[r2SCAN-D4//ωB97X-D3(BJ)] gaseous Mo(EtCp)(CO)⁺, triplet, cation of: carbonyl(ethylcyclopentadienyl)molybdenum (remark: the singlet is spin-contaminated, so the true gap may differ much): E(singlet) − E(triplet) = 0.36 eV
[PBE0-D3(BJ)//ωB97X-D3(BJ)] gaseous TiCpH, name: (cyclopentadienyl)hydridotitanium (remark: the singlet is spin-contaminated, so the true gap is probably about twice this): E(singlet) − E(triplet) = 0.33 eV
[PBE0-D3(BJ)//ωB97X-D3(BJ)] gaseous ZrCpH2⁻, triplet, anion of: (cyclopentadienyl)dihydridozirconium (remark: the singlet is spin-contaminated, so the true gap may differ much): E(singlet) − E(triplet) = 0.20 eV
[ωB97M-V//ωB97X-D3(BJ)] gaseous W(CO)(NO)⁺, triplet, cation of: carbonyl(nitrosyl)tungsten (remark: the singlet is spin-contaminated, so the true gap is probably about twice this; a ground state's spin is unsure; spin-contaminated): E(singlet) − E(triplet) = 0.30 eV
[ωB97M-V//ωB97X-D3(BJ)] gaseous TiH⁺, triplet, cation of: titanium monohydride (remark: the singlet is spin-contaminated, so the true gap is probably about twice this): E(singlet) − E(triplet) = 0.48 eV
[PBE0-D3(BJ)//ωB97X-D3(BJ)] gaseous TaBr2⁺, triplet, cation of: tantalum dibromide (remark: the singlet is spin-contaminated, so the true gap is probably about twice this): E(singlet) − E(triplet) = 0.21 eV
[r2SCAN-D4//ωB97X-D3(BJ)] gaseous RhCp(SMe2), name: (cyclopentadienyl)(dimethyl sulfide)rhodium (remark: a ground state's spin is unsure): E(singlet) − E(triplet) = 0.07 eV
[PBE0-D3(BJ)//ωB97X-D3(BJ)] gaseous NbO⁻, triplet, anion of: niobium monoxide (remark: the singlet is spin-contaminated, so the true gap is probably about twice this): E(singlet) − E(triplet) = 0.30 eV
[ωB97M-V//ωB97X-D3(BJ)] gaseous TaCl2Br2⁻, triplet, anion of: dibromodichlorotantalum (remark: the singlet is spin-contaminated, so the true gap is probably about twice this): E(singlet) − E(triplet) = 0.26 eV
[PBE0-D3(BJ)//ωB97X-D3(BJ)] gaseous IrMe2⁺, triplet, cation of: dimethyliridium (remark: the singlet is spin-contaminated, so the true gap is probably about twice this): E(singlet) − E(triplet) = 0.25 eV
[ωB97M-V//ωB97X-D3(BJ)] gaseous CrCl3⁺, triplet, cation of: chromium trichloride (remark: the singlet is spin-contaminated, so the true gap is probably about twice this): E(singlet) − E(triplet) = 0.44 eV
[PBE0-D3(BJ)//ωB97X-D3(BJ)] gaseous Ru(CO)(PH3), name: carbonyl(phosphine)ruthenium (remark: a ground state's spin is unsure): E(singlet) − E(triplet) = 0.05 eV
[B2GP-PLYP-D3(BJ)//ωB97X-D3(BJ)] gaseous GeH⁻, triplet, anion of: germylidyne radical (remark: the singlet is spin-contaminated, so the true gap is probably about twice this): E(singlet) − E(triplet) = 0.23 eV
[PBE0-D3(BJ)//ωB97X-D3(BJ)] gaseous RhS⁻, triplet, anion of: rhodium monosulfide (remark: the singlet is spin-contaminated, so the true gap is probably about twice this): E(singlet) − E(triplet) = 0.26 eV
[ωB97M-V//ωB97X-D3(BJ)] gaseous CoCl(CO)2, name: dicarbonylchlorocobalt (remark: the singlet is spin-contaminated, so the true gap is probably about twice this): E(singlet) − E(triplet) = 0.55 eV
[PBE0-D3(BJ)//ωB97X-D3(BJ)] gaseous ZrCp(OH), name: (cyclopentadienyl)(hydroxo)zirconium (remark: the singlet is spin-contaminated, so the true gap is probably about twice this): E(singlet) − E(triplet) = 0.15 eV
[r2SCAN-D4//ωB97X-D3(BJ)] gaseous Ni(NH2)⁺, triplet, cation of: amidonickel (remark: the singlet is spin-contaminated, so the true gap is probably about twice this): E(singlet) − E(triplet) = 0.33 eV
[ωB97M-V//ωB97X-D3(BJ)] gaseous MoO2, name: molybdenum dioxide (remark: the singlet is spin-contaminated, so the true gap is probably about twice this): E(singlet) − E(triplet) = 0.24 eV
[r2SCAN-D4//ωB97X-D3(BJ)] gaseous Mo(OMe)3⁻, triplet, anion of: trimethoxomolybdenum (remark: the singlet is spin-contaminated, so the true gap is probably about twice this): E(singlet) − E(triplet) = 0.40 eV
[ωB97M-V//ωB97X-D3(BJ)] gaseous NI2⁺, triplet, cation of: nitrogen diiodide (remark: the singlet is spin-contaminated, so the true gap may differ much; a ground state's spin is unsure): E(singlet) − E(triplet) = 0.07 eV
[r2SCAN-D4//ωB97X-D3(BJ)] gaseous Sn(hmds)⁻, triplet, anion of: (bis(trimethylsilyl)amido)tin (remark: the singlet is spin-contaminated, so the true gap is probably about twice this): E(singlet) − E(triplet) = 0.20 eV
[B2GP-PLYP-D3(BJ)//ωB97X-D3(BJ)] gaseous ReOF2⁺, triplet, cation of: difluorooxorhenium (remark: the singlet is spin-contaminated, so the true gap may differ much; a ground state's spin is unsure): E(singlet) − E(triplet) = -0.04 eV
[B2GP-PLYP-D3(BJ)//ωB97X-D3(BJ)] gaseous Mo(O)MeCl, name: chloro(methyl)oxomolybdenum (remark: the singlet is spin-contaminated, so the true gap is probably about twice this): E(singlet) − E(triplet) = 0.30 eV
[B2GP-PLYP-D3(BJ)//ωB97X-D3(BJ)] gaseous TiEt⁺, triplet, rearranged, cation of: ethyltitanium (remark: the singlet is spin-contaminated, so the true gap is probably about twice this): E(singlet) − E(triplet) = 0.45 eV